Simulation summary

Compound  Space group  System  Functional  Remark  Result
clean W(110) surface  -  one impact of a neutral 25 eV Cl atom, incident at 90° to the surface plane, undeflected path 0.87 and 0.84 Å from W atoms at the top and 2.1 Å below it, respectively, target temperature 0 K, depth increasing inward from the highest host atom  r2SCAN molecular dynamics  one trajectory, not a mean  projectile depth at 0.7 fs -3.46 Å; projectile depth at 5.9 fs -2.83 Å; projectile depth at 11 fs -2.20 Å; projectile depth at 16.2 fs -1.57 Å; projectile depth at 20.7 fs -1.15 Å; projectile depth at 24.4 fs -1.01 Å
gas-phase dissociative ionization e⁻ + AlH2(NMe2) → AlH(NMe2) + H⁺ + 2 e⁻  -  -  ωB97M-V//ωB97X-D3(BJ)  not checked against measurements  minimum energy thermochemically required for the reaction at 0 K 17.19 eV
HfO2/nitrided SiO2 on Si(001)  -  O atom (bonded to 2 Si at 1.62 to 1.72 Å with an angle of 144°; 3.4 Å from the defect's centre; 1.2 Å into the amorphous SiO2 from the Si/SiO2 interface at the channel's lower face) at a Si dangling bond (backed by three Si) (charge -1; 0.2 Å into the Si from the Si/SiO2 interface at the channel's lower face) in a stack  HSE06 ΔSCF  atoms' shifts narrowly missed their lab check; one small model of the interface  O 1s core-level shift relative to the same atom in the defect-free structure -0.52 eV
ferroelectric LiTaO3  R3c  Zn on Li's site  HSE06 hybrid DFT  -  Zn–O nearest-neighbour bond length for charge +1 2.01 Å; off-centre displacement of the Zn atom at charge +1 0.04 Å; Zn–O nearest-neighbour bond length for charge 0 1.99 Å; off-centre displacement of the Zn atom at charge 0 0.04 Å
α-GeTe  R3m  B on Te's site  r2SCAN+rVV10 with HSE06 band edges + a hydrogenic model with r2SCAN's band mass  spin-orbit coupling matters here, and is left out; this method missed its lab check  (0/-) thermodynamic transition level above the valence band edge 0.00 eV; (0/-) thermodynamic transition level below the conduction band edge 0.72 eV; (-/2-) thermodynamic transition level above the valence band edge 0.00 eV; (-/2-) thermodynamic transition level below the conduction band edge 0.72 eV; (2-/3-) thermodynamic transition level above the valence band edge 0.01 eV; (2-/3-) thermodynamic transition level below the conduction band edge 0.71 eV
the reaction TiBr4(g) + 3/2 SiH4(g) → TiSi(s) + 1/2 SiBr2(g) + 3/2 H2(g) + 3 HBr(g)  -  -  CCSD(T) with measured sublimation enthalpies and rev-vdW-DF2's formation energy of the solid  -  ΔrH(298 K) 2.52 eV
ZnO (P63mc) with Mo on 6.25% of the Zn sites (2.6×10²¹ cm⁻³)  -  periodic array of neutral dopants, at the undoped r2SCAN lattice, no spin-orbit coupling  HSE06 on r2SCAN geometries  not checked against measurements; its carriers are neither clearly free nor bound  mean energy of the third-lowest majority-spin Mo d level in the conduction band (above the valence band edge) 5.16 eV; bottom of the third-lowest majority-spin Mo d level in the conduction band (above the valence band edge) 4.66 eV; top of the third-lowest majority-spin Mo d level in the conduction band (above the valence band edge) 5.27 eV; filling of the third-lowest majority-spin Mo d level in the conduction band 0.0 %; share on Mo of the third-lowest majority-spin Mo d level in the conduction band 56 %
β-N4Si3  P63/m  yttrium incorporated on the silicon sublattice (YSi), M_tot = 2 μ_B at q = +1, M_tot = 1 μ_B at q = 0  r2SCAN meta-GGA  it has rearranged away from the named sites; one charge would lose its carrier to a band  generalised configuration coordinate offset ΔQ between the +1 and 0 charge states 1.15 amu^½ Å; max. atomic displacement, +1/0 0.14 Å
Zr5AgIn3  P63/mcm  r2SCAN structure  HSE06 hybrid DFT  -  average Fermi velocity 3.71 ×10⁵ m/s
amorphous InZnO_x (In/Zn = 1/1)  -  In atom (bonded to 5 O at 2.07 to 2.30 Å), sample 4, generated by quenching, no defect introduced  LAK on r2SCAN geometries  such values missed their lab check, which had only other elements; a learned potential made the glass; the sign means little, as η is near 1  ¹¹⁵In NQCC (C_Q) -200 MHz
gas-phase dissociation CNMe → NMe + C  -  parent molecule: methyl isocyanide  CCSD(T)//ωB97X-D3(BJ)  not checked against measurements  bond strength (BDE, 0 K) 8.70 eV
gas-phase dissociation InEt2(hmds)⁻ → InEt(hmds) + C2H5⁻  -  hmds: bis(trimethylsilyl)amido  ωB97M-V//ωB97X-D3(BJ)  not checked against measurements  dissociation energy at 0 K 3.40 eV
amorphous HfO2 with 6.7 OH per 100 Å² of surface  -  reaction O-H* + MoO2Cl2 → O-MoO2Cl* + HCl at a full inhibitor layer of (dimethylamino)trimethylsilane (bound by SiMe3(NMe2) + H* → SiC3H9* + C2H7N; 2.5 per nm²), supercell area 1.19 nm², p_gas = 10 Pa  transition-state theory on optB88-vdW//r2SCAN+rVV10  not checked against measurements; an unconfirmed saddle; one patch of a glass that a learned potential made; with estimated vibrations  Arrhenius activation energy referenced to the adsorbed state at 400 °C 0.81 eV; log10 of the surface reaction rate constant relative to the adsorbed state, k in s⁻¹, T = 400 °C 7.2; log10 γ (γ = reaction probability per collision) at 400 °C -2.8
the gas-phase ion-pair formation e⁻ + TaCl(NMe2) → Ta(NMe2)⁺ + Cl⁻ + e⁻  -  -  r2SCAN-D4//ωB97X-D3(BJ)  not checked against measurements; a ground state's spin is unsure  minimum energy thermochemically required for the reaction at 0 K 7.98 eV
gaseous InHPh  -  name: hydrido(phenyl)indium  ωB97M-V//ωB97X-D3(BJ)  not checked against measurements  adiabatic ionisation potential (AIP) 6.12 eV
aluminum–rhodium neutral-atom pair in isolation  -  lowest-energy electronic solution found  scalar-relativistic r2SCAN  -  highest occupied one-electron energy level at an internuclear separation of 0.2 Å -5.43 eV; highest occupied one-electron energy level at an internuclear separation of 0.25 Å -5.24 eV; highest occupied one-electron energy level at an internuclear separation of 0.3 Å -5.08 eV; highest occupied one-electron energy level at an internuclear separation of 0.35 Å -4.92 eV; highest occupied one-electron energy level at an internuclear separation of 0.4 Å -4.35 eV; highest occupied one-electron energy level at an internuclear separation of 0.45 Å -4.21 eV
tetragonal Ge3Nb5  -  r²SCAN geometry  DFT (PBEsol)  -  average Fermi velocity 3.48 ×10⁵ m/s
inward transport of nitrogen atoms at the (10-10)-oriented ruthenium surface  -  N coverage 1.4 atoms/nm², from the most stable surface site to the most stable subsurface site up to 2.15 Å deep  rev-vdW-DF2  -  overall barrier height excluding zero-point energy 1.58 eV; barrier zero-point correction ΔZPE -0.01 eV; attempt frequency at 300 °C 6.2e+12 s⁻¹
a-In–Ga–Zn–O with cation ratio In:Ga:Zn = 5:1:6  -  O atom (bonded to 1 In and 3 Zn at 1.97 to 2.18 Å), sample 2, generated by quenching, no defect introduced  HSE06 on r2SCAN geometries  such values missed their lab check; a learned potential made the glass  nuclear quadrupole coupling constant C_Q of ¹⁷O 1.44 MHz
Ge3≡Ge• dangling bond near the Al2O3/Ge(001) interface  -  0.6 Å into the Ge from interface 2, the lower (001) face of Ge against Al2O3, total charge +1, reaction: Ge-H + H in a bond of the channel → bare Ge + H2  HISS  one path at one site in one model; an end point may not be fully relaxed; the path dips below its start; the reactants have a lower arrangement; not checked against measurements  initial state (IS) energy with the noninteracting neutral dangling bond, H2 gas molecule and Ge valence-band-edge hole as the reference 0.21 eV
bcc Mo  -  -  HSE06 hybrid DFT  not checked against measurements  ballistic conductance per unit area across the (001) plane 1.15 ×10¹⁵ S/m²; ballistic conductance per unit area across the (110) plane 1.06 ×10¹⁵ S/m²; ballistic conductance per unit area across the (111) plane 1.11 ×10¹⁵ S/m²; mean ballistic G/A, averaged over all planes 1.11 ×10¹⁵ S/m²
initially bare wurtzite ZnO (10-10) (8.9 nm⁻² O → S)  -  surface unit cell of 1.34 nm²  r2SCAN+rVV10  a rebuilt layer, which a real surface needn't reach; from a provisional projection  pre-modification mean ICOHP of the back bonds to O that survive, at surface Zn that becomes bonded to 1 added S -2.04 eV; mean ICOHP per intact Zn–O back bond in the modified surface, surface Zn carrying 1 added S -2.02 eV
(110) surface of silicon with every outermost atom terminated by a single hydrogen atom  -  etch step (*Si)(*SiH)2SiF + HF(g) + HF(g) → (*SiH)2SiF2 + *SiH + HF(g) (HF breaking the Si-Si back bond, with a second HF as the proton's relay), 1.25 nm² supercell  transition-state theory on HSE06-D3(BJ)//r2SCAN+rVV10 with a CCSD(T) cluster correction  r2SCAN+rVV10 missed its lab check on barriers  log₁₀[k(25 °C)/s⁻¹] for reaction from the adsorbed complex -21.6; log₁₀[k(250 °C)/s⁻¹] for reaction from the adsorbed complex -6.9; log₁₀[k(600 °C)/s⁻¹] for reaction from the adsorbed complex 1.0
4H-CSi  -  cobalt incorporated on the silicon sublattice (CoSi), 4H polytype, charge -2, spin 3/2, on the hexagonal site of Si, about C3v symmetry, nucleus: Co with 4 C at 2.02 to 2.03 Å, part of the defect and with the most spin  HSE06 hybrid DFT  transition-metal guests' couplings missed their lab check; the orbital term is left out, and may be large  ⁵⁹Co isotropic hyperfine parameter a -83.8 MHz; axial part (A∥ − A_iso)/2 of the ⁵⁹Co hyperfine coupling -1.59 MHz
BaF2 (111)  -  top Ba atom (originally bonded to 7 F) carrying 1 I (the surface has 1 F fewer), surface unit cell of 1.48 nm²  r2SCAN+rVV10  -  net Bader charge on the Ba atom 1.68 e; Δz(Ba), outward positive 0.00 Å; bond length from the Ba atom to its nearest bonded surface atom 2.60 Å; residual coordination number of the Ba atom to the surface 6
defect-free Si-O bonding site near the interface of an a-SiO2 film on a-InGaZnO4 (model 2)  -  2.1 Å into the amorphous SiO2 from interface 1, total charge 0, reaction: Si-O + H2 → Si-H + H-O  HSE06 hybrid DFT  one path at one site in one model; may include a change elsewhere in the stack; not checked against measurements  energy of the transition state with respect to the neutral site plus free H2 2.68 eV; energy of the final state with respect to the neutral site plus free H2 1.75 eV
the gas-phase reaction SnH3(OMe) → SnH4 + HCHO  -  -  ωB97M-V//PBE0-D3(BJ)  not checked against measurements  reaction enthalpy change, ΔH_rxn (298 K) 96.4 kJ/mol; ΔG_rxn at 298 K and 1 bar 59 kJ/mol; ΔG_rxn at 500 K and 1 bar 33 kJ/mol; ΔG_rxn at 700 K and 1 bar 7 kJ/mol
the gas-phase dissociation GeH(NMe2)2⁺ → Ge(NMe2)2⁺ + H  -  -  ωB97M-V//ωB97X-D3(BJ)  not checked against measurements  dissociation energy at 0 K 2.77 eV
a-SiO2 functionalized with OH at 4.1 groups/nm²  -  C atom (in a molecule with no bond to the surface; bonded to H and 2 O) of intact adsorbed HCOOH, surface coverage 0.69 nm⁻²  r2SCAN ΔSCF on r2SCAN+rVV10 geometries  its lab check passed, but had no case like this; one small patch, and a learned potential made the glass; the surface is metastable, as it has a lower form; less sure, as electrons probably drifted into a level that the hole pulls down  binding energy Eb of the carbon 1s level with respect to the vacuum level of the surface without adsorbates (calibrated to one measured line) 295.55 eV
bond scission in Mo(NH3)(CO)2* to give Mo(CO)2* and NH3* on a β-Mo2N(001) slab terminated by Mo and N atoms  -  -  harmonic transition-state theory on rev-vdW-DF2  this method missed its lab check on barriers; the surface itself rearranges; the program warned about an electronic state  log10 of the reverse reaction rate per site in s⁻¹ at unit coverages and 300 °C 3.1
gas-phase reaction Sb(iBu)Cl2 → SbCl2 + iBu  -  -  a collision-limit estimate on PBE0-D3(BJ)  not checked against measurements  upper limit of log10 k∞ (k∞ in s⁻¹) at 200 °C -6.0; upper limit of log10 k∞ (k∞ in s⁻¹) at 300 °C -1.4; upper limit of log10 k∞ (k∞ in s⁻¹) at 400 °C 1.7
gas-phase reaction ZrH3 → ZrH2 + H  -  -  ωB97M(2)//PBE0-D3(BJ)  not checked against measurements; a ground state's spin is unsure  DH_298 (bond dissociation enthalpy) 305.0 kJ/mol